## InGaZnO4 in the amorphous phase, O atom (bonded to 2 In, 1 Ga and 1 Zn; 3.13 Å from the defect) at an O vacancy (charge +2; the missing O was bonded to 2 In and 1 Ga; nearest metals Ga at 2.4 Å, In at 2.5 Å, In at 2.5 Å, Ga at 3.0 Å and Zn at 3.1 Å)
LAK on r2SCAN geometries results
remark: such values missed their lab check; a learned potential made the glass
¹⁷O NMR quadrupolar coupling parameter C_Q: -3.33 MHz

## gas-phase dissociative ionization e⁻ + GeCl2(NEtMe) → GeCl(NEtMe)⁺ + Cl + 2 e⁻
B2GP-PLYP-D3(BJ)//ωB97X-D3(BJ) results
remark: not checked against measurements
thermodynamic energy threshold E_thr at 0 K: 10.27 eV

## a-Ga-Zn-O (cation ratio Ga:Zn = 1:2), Ga atom (neighbours O at 1.83, 1.85, 1.87 and 1.87 Å; nearest metal Zn at 2.82 Å; 4.46 Å from the defect) at an O vacancy (charge +1; the missing O was bonded to 1 Ga and 3 Zn; nearest metals Ga at 1.6 Å, Zn at 2.0 Å, Zn at 2.2 Å, Zn at 2.3 Å and Zn at 3.2 Å)
HSE06 on r2SCAN geometries results
remark: a learned potential made the glass; this form is never the stable one in HSE06
s-projected atomic spin population (PAW sphere): 0.004 electrons
p contribution to the atom's net spin in its projector augmented-wave (PAW) sphere: 0.004 electrons
d contribution to the atomic spin moment inside the PAW sphere: 0.001 electrons

## Ti5Si3 (P63/mcm), interstitial N
PBEsol + defect scattering theory results
remark: not checked against measurements; only the initial slope, as a whole at.% may add far less; may not be converged with the cell's size
direction-averaged residual resistivity per atomic percent in the dilute limit: 17.0 μΩ cm per at.%

## gas-phase dissociative electron attachment e⁻ + Te(OMe)2 → Te(OMe)⁻ + OCH3
CCSD(T)//ωB97X-D3(BJ) results
remark: not checked against measurements
thermodynamic energy threshold E_thr at 0 K: 0.57 eV

## (110)-oriented orthorhombic PtSi surface (Pnma), outer planes as cut: Pt2/Si/Si/Pt at depths of 0.0/0.6/1.0/1.5 Å, axes: 5.7 × 3.6 × 6.0 Å
rev-vdW-DF2 results
remark: not checked against measurements
vacuum work function: 5.13 eV
measured: PtSi (Pnma): work function 5.4 eV (approximate mid-value of reported values)

## wurtzite AlN with Sc on 8.33% of the cation sites, (0001) film at -2% biaxial strain, one quasi-random Al44Sc4N48 cell, single domain
r2SCAN results
remark: not checked against measurements
piezoelectric tensor element e33: 1.26 C/m2
piezoelectric tensor element e31: -0.72 C/m2
piezoelectric tensor element e15: -0.43 C/m2
effective piezoelectric stress coefficient e31,f of a clamped film: -1.11 C/m2

## Ru(0001) (clean surface), reaction TiCl4 → TiCl3* + Cl*, 1.01 nm² cell, gas at 10 Pa
transition-state theory on rev-vdW-DF2//r2SCAN+rVV10 results
remark: this method missed its lab check on sticking probabilities; a higher saddle may lie on the way; other bonds change too; the product can fall back, so it assumes a further step that takes 1 s
log10 of the net turnover frequency in s⁻¹ at 150 °C, neglecting competing reactions: 1.0
log10 of the net turnover frequency in s⁻¹ at 250 °C, neglecting competing reactions: 0.9
log10 of the net turnover frequency in s⁻¹ at 350 °C, neglecting competing reactions: 0.9
log10 of the net turnover frequency in s⁻¹ at 450 °C, neglecting competing reactions: 0.8

## free-standing HfO2 slab (parent phase: polar orthorhombic Pca21, orientation: (001), cation layers: 6), polar axis c, with 1 × (O replaced by N on the positive face and O replaced by F on the negative face) per 26 Å² cell
r2SCAN+rVV10 results
remark: the same calculation in HSE06 missed its lab check; the k-mesh can miss a band edge
bulk-referenced ionization potential of the positively polarized surface: 7.42 eV
ionization energy from the bulk VBM at the negative polar surface: 7.76 eV

## the gas-phase reaction TaCl3(OH)2 → TaCl2(OH)2 + Cl
a collision-limit estimate on r2SCAN-D4//PBE0-D3(BJ) results
remark: not checked against measurements
maximum possible log10 k∞ at 200 °C, k∞ in s⁻¹: -27.2
maximum possible log10 k∞ at 300 °C, k∞ in s⁻¹: -19.5
maximum possible log10 k∞ at 400 °C, k∞ in s⁻¹: -14.0

## elementary step Al(CH3)3I* + * → Al(CH3)3* + I* on Mo(110)
RPBE//rev-vdW-DF2 results
remark: this method puts whole depositions too far uphill; an adsorbate has partly split; a pose with a barely broken bond is lower
reaction energy with each species adsorbed separately: -0.99 eV

## Cu interstitial in a-CaMgSi2O6, charge +1, mean over cells
DD-PBE0 on r2SCAN geometries results
remark: not checked against measurements; a learned potential made the glass
Em (10 Å, from lowest-energy site): 1.41 eV